At the DFT-r2SCAN level, Sr$_{14}$Al$_8$Bi$_3$ (R$\bar{3}$, No. 148) shows a theoretical band gap of 0.00 eV.